First-principles data

Hf substituting for Sc (site 3 of 3) in Sc2Nb2BC [Cm] (12.5% Hf) was studied in PBE, where its density of states within about 0.4 eV of the Fermi level equals 0.594 states/eV per atom.
The (0001) surface of alpha-quartz SiO2 [P3121] (12.7 Å film) was studied in HSE06+D3(BJ), where its calculated band gap equals 5.55 eV. Experimentally, bulk SiO2 (quartz, P3121) has a band gap of 9.0 eV (approximate).
Within PET-OMat-S (machine-learned potential), Mg3HgGe2Se8 [C2] is found to have a volume of 27.3 Å³/atom.
Within BLYP, an ordered Ni2Ge0.5Si0.5(010) slab [Pmn21, no. 31] (10.0 Å thick layer) is found to have a calculated band gap of 0.00 eV.
ordered TlGaSeTe0.5S0.5 [Fmm2, no. 42] was studied in PBE (remark: doubtful: the gap is so narrow that the bands may be inverted), where its mean electron mass equals 0.32 m_e.
A 2D slab of ordered In0.5Ga0.5Se [P-3m1, no. 164] (number of layers: 2) was studied in HSE06@PBE, where its calculated smallest direct gap equals 1.761 eV.
The (100) surface of Al5P3Sb2 [I-4m2] (6.1 Å film) was studied in PBE, where its work function equals 5.10 eV.
an ordered W0.5Mo0.5Si2(100) slab [Cmmm, no. 65] (4.6 Å thick layer) was studied in PBEsol, where its density of states within about 0.2 eV of the Fermi level equals 0.704 states/eV per atom.
Within RPBE+D3, an InGaNAs(11-20) slab [P3m1, no. 156] (7.4 Å thick layer) is found to have an ionization energy of 4.50 eV.
Within SevenNet-l3i5 (machine-learned potential), Li2TaNbO6 [R-3] (remark: without LO-TO splitting) is found to have a top optical phonon of 863 cm-1.
A Pb-on-In substitution (Pb_In) (site 2 of 3) in ordered In0.6Al0.4N [R3m, no. 160] (site fraction 1/12) was studied in PBE (remark: doubtful: the moment doesn't fit the electron count, so bands are partly filled on this k-mesh), where its net spin moment of the cell equals 0.703 μB and its largest spin moment on one atom equals 0.156 μB.
Within PBEsol, a Li-on-Zn substitution (Li_Zn) in zinc telluride (ZnTe) [I-4m2, no. 119] (doped with 6.25% lithium and biaxially strained by +1.5% in the (001) plane) is found to have a lattice constant a of 4.356 Å, a lattice constant c of 5.924 Å, a mean distance from the doped site to its 4 nearest neighbours of 2.671 Å and a change in volume per atom of -0.149 %.
Si3CGe2 [Imm2] was studied in PBEsol, where its volume equals 17.0 Å³/atom.
A 2D slab of ZrSnS4 [P2/m, no. 10] (number of layers: 5) was studied in LAK, where its ionization energy equals 6.94 eV.
A neutral O vacancy (site 1 of 4) in HfSn3O8 [Pmmm] (24-atom cell, from the pure elements) was studied in PBE (remark: doubtful: it includes the strain energy of another functional's geometry), where its defect formation energy equals 3.66 eV.
Within PBE, a neutral P-on-N antisite (P_N) in B4PN3 [P-43m, no. 215] (supercell size: 64 atoms) is found to have a mean outward shift of the defect site's first shell of neighbours of 0.229 Å and a largest shift of a host atom of 0.231 Å.